{"compound": "Cr4 Hf2 Mo1 Ta1", "space_group": "Pmmm", "method": "WC", "DOS near EF (about ±0.2 eV) [states/eV per atom]": 1.141}
{"compound": "Zr3Se2", "space_group": "I4/mmm", "system": "at 1.5 GPa", "method": "HSE06+D3(BJ)", "DOS near EF (about ±0.2 eV) [states/eV per atom]": 0.292}
{"compound": "Mg3YTe4", "space_group": "Cmmm", "method": "PBEsol+SOC", "DOS near EF (about ±0.2 eV) [states/eV per atom]": 0.370}
{"compound": "body-centered cubic metallic silver", "method": "r2SCAN-L", "DOS near EF (about ±0.2 eV) [states/eV per atom]": 0.281, "Fermi-surface average of vF [10⁵ m/s]": 14.03}